TaTe2Cl6 [P-1] was studied in r2SCAN+rVV10, where its Bader volume averaged over Ta sites equals 10.8 Å3, its Bader volume averaged over Te sites equals 33.7 Å3 and its Bader volume averaged over Cl sites equals 29.3 Å3. Within r2SCAN+rVV10, Ge₃SeS₂ [P2₁/m] is found to have a Bader volume averaged over Ge sites of 18.3 Å3, a Bader volume averaged over Se sites of 26.6 Å3 and a Bader volume averaged over S sites of 24.3 Å3.